hybrid DFT (HSE06) predicts that Bi5Ga4In2P in P3m1 has a theoretical band-gap energy of 0.2 eV.
Experimentally, unstrained ZnGeP2 (chalcopyrite, I-42d) has a band gap of 2.1 eV. hybrid DFT (HSE06) gives chalcopyrite ZnGeP2 in I-42d (+0.5% biaxial strain in the (110) plane) a theoretical band-gap energy of 2.0 eV.
As measured, unstrained V2O5 (Pmmn) has a band gap of 2.23 eV. HSE06+D3(BJ) gives β-V2O5 in P21/m (+2.4% uniaxial strain along [100], other dimensions held) a theoretical band-gap energy of 3.1 eV.
hybrid DFT (HSE06) predicts that Ag2CdGeSe2Te2 in C2 (uniaxially strained by +0.5% along [010]) has a theoretical band-gap energy of 0.7 eV.
M08-HX gives AlAsInP in P-4m2 a theoretical band-gap energy of 3.7 eV.
Measurements on O4TaY (phase not stated) find an optical gap of 5.0 eV (luminescence excitation spectrum). LAK predicts that O4TaY in I4_1/amd has a theoretical band-gap energy of 5.1 eV.
DFT (LDA) gives AgGa2Zn5 in C2/m (cell parameters taken from AgGa2Al5) a theoretical band-gap energy of 0.0 eV.
DFT-PBEsol gives As2BaCdCu in I-4m2 a theoretical band-gap energy of 0.0 eV.
In the lab, unstrained Al2Se4Zn (I-4) shows a band gap of 3.5 eV (single crystal, 298 K). PBEsol+U predicts that Al2Se4Zn in I-42m (biaxially strained by -2% in the (110) plane) has a theoretical band-gap energy of 1.9 eV.
HISS predicts that HgGa4As4S in R3m has a theoretical band-gap energy of 1.6 eV.
hybrid DFT (HSE06) predicts that Al2Cu2SSe3 in C2 has a theoretical band-gap energy of 2.5 eV.
DFT-PBEsol gives BaPt4Cd in F-43m (+2% biaxial strain in the (001) plane, other dimensions held) a theoretical band-gap energy of 0.0 eV.
r2SCAN+D3(BJ) predicts that AsCdSSc in R3m has a theoretical band-gap energy of 1.8 eV.
r2SCANh gives CdMg2O4Zn in R-3m (5 GPa) a theoretical band-gap energy of 3.4 eV.
hybrid DFT (HSE06) predicts that AlNi6Zr in P4/mmm (8 GPa) has a theoretical band-gap energy of 0.0 eV.
DFT (r2SCAN) predicts that Al2NiRh in P4/mmm has a theoretical band-gap energy of 0.0 eV.